[RPBE//rev-vdW-DF2] SiCl2CH3 adsorbed on Ru/Si-terminated CsCl-type RuSi(110) (remark: the same calculation in rev-vdW-DF2 missed its lab check): formation energy referenced to gas-phase CH₄, SiH₄, HCl and H₂ = -1.64 eV
[r2SCAN] Ga vacancy near the interface of Al2O3 on GaN(0001), 0.8 Å into the GaN from interface 1, the Ga face, (0001), of GaN against Al2O3, at a site bonded to 3 N + 1 O, Fermi level at the VBM of GaN, against α-Ga (remark: one site in one model; a broken-symmetry spin state; not checked against measurements): defect formation energy E_f for q = 0 = 7.23 eV
[HSE06] Cl on O's site in amorphous InGaZnO4 (cooled at 270 K/ps), mean over sites, Fermi level at the conduction band minimum, against ½Cl2 and ½O2 (remark: a learned potential made the glass; not checked against measurements): E^f (q = +1) = 2.10 eV
[r2SCAN] near-interface H interstitial in Si₃N₄/Si(001), 1.3 Å into the amorphous Si3N4 from interface 2, bonded to 1 N at charge +1, bonded to 1 Si at charge -1, Fermi level at the VBM of Si, against H2 molecules (remark: one site in one model; a lower state of another sort isn't counted; the defect moves or rebonds away from this site; not checked against measurements): defect formation energy E_f for q = 0 = 1.49 eV
[r2SCAN+rVV10//rev-vdW-DF2] Ta(CH3) adsorbed on N-terminated ε-TaN(10-11) (remark: the same calculation in rev-vdW-DF2 missed its lab check): energy of formation from Ta(s), CH₄(g) and H₂(g) = 0.84 eV
[HSE06] O_i defect in amorphous In-Ga-Zn oxide, cation ratio In:Ga:Zn = 5:1:6, EF = E_CBM, μ_O = ½E(O₂), peroxide site, bond lengths at q = 0: O(1)–Ga 1.88 Å, O(1)–Zn 1.98 Å, O(2)–Zn 1.98 and 2.01 Å (remark: a learned potential made the glass; not checked against measurements, and a related check on crystals missed; one site in one model): E^f (q = 0) = 0.62 eV
[RPBE//rev-vdW-DF2] RhO(cod) adsorbed on Rh(111), cod: 1,5-cyclooctadiene (remark: the same calculation in rev-vdW-DF2 missed its lab check): reaction energy to form it from solid rhodium and gaseous CH₄, H₂O and H₂ = 9.85 eV
[HISS] oxygen vacancy (V_O) in the vicinity of the SiO₂/Si(110) interface, 3.4 Å into the amorphous SiO₂ from interface 2, site bonded to 2 Si, EF at the VBM of Si, vs. O₂ molecules (remark: one site in one model; not checked against measurements): defect formation energy E_f for q = +2 = 5.55 eV, defect formation energy E_f for q = 0 = 5.54 eV
[HSE06 (relaxed in HSE06)] O_i defect in amorphous In-Ga-Zn oxide, cation ratio In:Ga:Zn = 1:1:2, at a site where it rests at charge 0 as a peroxide ion, with O bonded to Ga at 2.13 Å, Zn at 2.16 Å, In at 2.22 Å, and O bonded to Ga at 1.91 Å, Zn at 2.10 Å, Zn at 2.11 Å, Fermi level at the conduction band minimum, against ½O2 (remark: a learned potential made the glass; not checked against measurements, and a related check on crystals missed; one site in one model): E^f (q = 0) = 1.20 eV, E^f (q = -1) = 0.57 eV
[HSE06] one F atom replacing one O atom in amorphous In-Ga-Zn oxide (In:Ga:Zn atomic ratio 1:2:1), at an O site originally bonded to Ga at 1.83 Å, Zn at 1.91 Å, Ga at 1.97 Å, Fermi level at the conduction band minimum, against ½F2 and ½O2 (remark: a learned potential made the glass; not checked against measurements; one site in one model; may include the glass's own relaxation): E^f (q = +1) = -0.47 eV
[r2SCAN+rVV10//rev-vdW-DF2] CH₃CH on the Sc/Si-terminated ScSi(010) surface (c < a < b setting) (remark: the same calculation in rev-vdW-DF2 missed its lab check): ΔE_form (ref. CH₄(g) and H₂(g)) = 2.12 eV
[RPBE//rev-vdW-DF2] H atom adsorbed on the Al-terminated RuAl(100) surface (remark: the same calculation in rev-vdW-DF2 missed its lab check): formation energy relative to H₂(g) = -0.16 eV
[RPBE//rev-vdW-DF2] N(CH₃)₂ on Mo(321) (remark: the same calculation in rev-vdW-DF2 missed its lab check): energy of formation from CH₄(g), NH₃(g) and H₂(g) = 1.08 eV
[RPBE//rev-vdW-DF2] CH adsorbate on the aluminum-terminated (001) face of θ-CuAl₂ (remark: the same calculation in rev-vdW-DF2 missed its lab check): ΔE_form (ref. CH₄(g) and H₂(g)) = 0.98 eV
[HSE06] N_O defect in a-In-Zn-O (In/Zn = 1/2), at an O site originally bonded to Zn at 1.93 Å, Zn at 2.07 Å, Zn at 2.07 Å, Zn at 2.15 Å, Zn at 2.16 Å, Fermi level at the conduction band minimum, against ½N2 and ½O2 (remark: a learned potential made the glass; not checked against measurements, and a related check on crystals missed; a single hole may be bound too weakly; one site in one model): E^f (q = 0) = 4.50 eV
[r2SCAN+rVV10//rev-vdW-DF2] SiH2N(C(CH3)(NCH(CH3)2))(CH(CH3)2) adsorbed on Ni/Si-terminated NiSi(010) (axes b < a < c) (remark: the same calculation in rev-vdW-DF2 missed its lab check): formation energy referenced to gas-phase CH₄, NH₃, SiH₄ and H₂ = 4.44 eV
[HSE06 (relaxed in HSE06)] fluorine incorporated in place of oxygen in the amorphous In₂O₃ network, former O site (4 × In, originally 2.12, 2.15, 2.17, 2.47 Å), EF at CB edge, vs. 1/2 F₂ and 1/2 O₂ (remark: a learned potential made the glass; not checked against measurements; one site in one model): E^f (q = +1) = -1.59 eV
[r2SCAN+rVV10//rev-vdW-DF2] Cp adsorbed on Al/Ni-terminated NiAl(110) precovered with 3.7 I per nm², in-plane cell area 1.64 nm² (remark: the same calculation in rev-vdW-DF2 missed its lab check on clean surfaces): ΔE_form (ref. CH₄(g) and H₂(g)) = 5.79 eV
[r2SCAN+rVV10//rev-vdW-DF2] CHC(CH)O on Ru(101̄5) (remark: the same calculation in rev-vdW-DF2 missed its lab check): energy of formation from CH₄(g), H₂O(g) and H₂(g) = 2.97 eV
[rev-vdW-DF2] SiH₃SiH₂SiH₂ on Si-terminated C54 TiSi₂(111) with 8.8 preadsorbed Br atoms per nm², in-plane cell area 1.36 nm² (remark: this method missed its lab check on clean surfaces; the surface itself rearranges; the layer rearranges into a higher form than its reference, and a lower one may exist; the layer has a lower arrangement that the search missed; the search may have missed a lower arrangement of the layer; may include a further rebuilding of the surface; the layer is metastable): ΔE_form (ref. SiH₄(g) and H₂(g)) = 0.06 eV, coverage-induced change in adsorption energy from the clean surface (positive if weaker) = 0.86 eV
[HSE06] N_O defect in a-In-Zn-O (In/Zn = 1/1), threefold O site in the pristine host with Zn at 1.96 Å and In at 2.02 and 2.14 Å, EF = EC, ½N₂ and ½O₂ as references (remark: a learned potential made the glass; not checked against measurements, and a related check on crystals missed; a single hole may be bound too weakly; one site in one model): E^f (q = 0) = 4.57 eV
[optB88-vdW//rev-vdW-DF2] CH3N adsorbed on Al/Ir-terminated IrAl(110) (remark: the same calculation in rev-vdW-DF2 missed its lab check): energy of formation from CH₄(g), NH₃(g) and H₂(g) = 0.63 eV
[rev-vdW-DF2] Hf(CH3)2Cp adsorbed on Si-terminated HfSi(210) (axes b < c < a) (remark: this method missed its lab check): energy of formation from Hf(s), CH₄(g) and H₂(g) = 4.02 eV
[r2SCAN] F_i defect in amorphous In-Ga-Zn oxide, cation ratio In:Ga:Zn = 2:1:1, at a site where it rests at charge -1 as a fluoride ion, with F bonded to In at 2.17 Å, Zn at 2.46 Å, In at 2.48 Å, In at 2.56 Å, Fermi level at the conduction band minimum, against ½F2 (remark: a learned potential made the glass; not checked against measurements; one site in one model): E^f (q = -1) = -3.12 eV
[DD-PBE0] Cl_O defect in a-In-Ga-O (In/Ga = 1/2), on a threefold O site with Ga neighbors at 1.87, 1.88 and 2.04 Å in the pristine host, Fermi energy at the conduction band edge, with respect to ½Cl₂ and ½O₂ (remark: a learned potential made the glass; not checked against measurements; one site in one model): E^f (q = +1) = 2.89 eV, E^f (q = -1) = 3.57 eV
[optB88-vdW//rev-vdW-DF2] CCHO on Ir(111) (remark: the same calculation in rev-vdW-DF2 missed its lab check): energy of formation from CH₄(g), H₂O(g) and H₂(g) = 2.60 eV
[HISS] O_i defect in amorphous In-Ga-Zn oxide, cation ratio In:Ga:Zn = 3:1:2, site that forms a peroxide in charge state 0, with one O bonded to Zn at 2.16 Å and In at 2.21 and 2.40 Å and the other to In at 2.12 and 2.25 Å, EF at the CBM, referenced to ½O₂ (remark: a learned potential made the glass; not checked against measurements, and a related check on crystals missed; one site in one model): E^f (q = 0) = 0.57 eV
[r2SCAN] peroxide O-O dimer (self-trapped holes, defect charge +2) in amorphous In-Zn-O (5:1 In:Zn), on atoms within a few Å of an O site at the top of the valence band, originally bonded to Zn at 1.94 Å, In at 2.08 Å, In at 2.11 Å, Zn at 2.18 Å, Fermi level at the conduction band minimum, against the perfect film (remark: a learned potential made the glass; not checked against measurements, and a related check on crystals missed; one site in one model): E^f (q = +2) = 1.75 eV
[r2SCAN+rVV10//rev-vdW-DF2] Si-terminated IrSi(011) with an adsorbed C atom (axes b < a < c) (remark: the same calculation in rev-vdW-DF2 missed its lab check): ΔE_form (ref. CH₄(g) and H₂(g)) = 2.95 eV
[HSE06] one Cl atom replacing one O atom in amorphous In-Ga-Zn oxide (In:Ga:Zn atomic ratio 1:4:1), site bonds in the undoped host: Ga–O 1.82 Å, Zn–O 1.96 Å, In–O 2.08 Å, EF = E_VBM + Eg, atomic references ½Cl₂ and ½O₂ (remark: a learned potential made the glass; not checked against measurements; one site in one model): E^f (q = +1) = 2.20 eV
[r2SCAN] O_i defect in amorphous Ga-Zn oxide, cation ratio Ga:Zn = 1:1, EF = E_CBM, μ_O = ½E(O₂), peroxide site, bond lengths at q = 0: O(1)–Ga 1.88 Å, O(1)–Zn 1.99 Å, O(2)–Zn 1.98 and 1.98 Å (remark: a learned potential made the glass; not checked against measurements, and a related check on crystals missed; one site in one model): E^f (q = 0) = 0.84 eV, E^f (q = -2) = -0.72 eV
[r2SCAN] a Si vacancy near the interface of SiO2 on 4H-SiC(11-20), 0.7 Å into the 4H-SiC from interface 2, at a site bonded to 3 C + 1 O, Fermi level at the VBM of 4H-SiC, against Si (remark: one site in one model; the defect moves or rebonds away from this site; not checked against measurements): defect formation energy E_f for q = 0 = 4.63 eV